Simulation summary

K4HgP2 [R-3m, No. 166] by PBE+D3(BJ) -> computed widest DOS gap near the Fermi level EF 0.971 eV, computed E_gap (HOMO-LUMO) 0.971 eV
TaVC2 [R-3m], (11-20) surface, 6.2 Å film by DFT (PBE) -> γ_surf 3.16 J/m2
Sr3AlN3(0001) surface [P63/m, No. 176], 8.0 Å film by PET-OMat-S (machine-learned potential) -> γ_surf 0.48 J/m2
PbSi4Ge5 [I-4m2, No. 119], As atom occupying a Ge lattice site (As(Ge)) (site 1 of 3), 1 in 25 by DFT (PBE) -> unit-cell parameter a 4.055 Å, unit-cell edge length c 29.10 Å, ⟨dNN⟩ (dopant site, 4-fold coordination) 2.490 Å, relative change in volume per atom 0.221 %
Ti2TaNiPd2Ge3 [Amm2, No. 38] by DFT (PBEsol) -> E_form -0.64 eV per atom
ordered W0.5Mo0.5Al5 [P312, No. 149], neutral vacant Al site (Va(Al)) (site 5 of 5), 36-atom cell, from the pure elements by SCAN (remark: doubtful: it includes the strain energy of another functional's geometry) -> formation energy 2.19 eV
BaSrTi2O6 [I4mm, No. 107] by HSE06 hybrid DFT -> computed energy band gap 3.29 eV [experiment: Ba0.5Sr0.5TiO3 (alloy, Pm-3m): optical gap 3.2 eV (film, spin-coated at 8000 rpm on Si, annealed at 850 C, Tauc plot from reflectance)]
ZnSnI4Br2, 2D sheet by PET-OMAD-S (machine-learned potential) (remark: doubtful: the cell and its end members may not have kept one structure) -> enthalpy of mixing from the two-dimensional end members ZnSnBr6 and ZnSnI6 of the same structure type 3.950 meV atom⁻¹
AlCl3 [C2/m, No. 12], 2D sheet, 1 layer by HSE06@PBE -> ionisation energy 8.88 eV
TiMoSe4 [Pmma, No. 51], 2D sheet, 1 layer by PBE+D3(BJ) -> mean nearest-neighbour distance 2.534 Å, thickness between the outermost atoms 3.342 Å, unit-cell parameter a 3.332 Å, b 5.852 Å
TaWN2 [P-6m2, No. 187] by DFT-LDA -> density of states within about 0.2 eV of the Fermi energy 0.414 states/eV per atom, Fermi velocity averaged over the Fermi surface 5.605 10⁵ m/s
NiZnAl4(100) surface [I422, No. 97], 15.1 Å film by r²SCAN+rVV10 (remark: doubtful: it includes the strain energy of another functional's geometry) -> γ_surf 1.38 J/m2